Simulation summary

- W(110) (clean surface), reaction MoO2(acac)2 → MoO(acac)2* + O* (MoO2(acac)2 = bis(acetylacetonato)dioxomolybdenum) at a full inhibitor layer of butanethiol (bound by BuSH → C4H9S* + ½ H2; 6.1 per nm²), less one molecule per cell,, cell footprint 1.48 nm²: r2SCAN+rVV10 (remark: the inhibitors move aside, over an unknown barrier; the reference layer relaxed to a lower form) Bader atomic charge of the W atom taking part in the reaction, at the transition state 0.32 e, Bader atomic charge of the Mo atom taking part in the reaction, at the transition state 1.59 e, Bader atomic charge of the O atom taking part in the reaction, at the transition state -1.17 e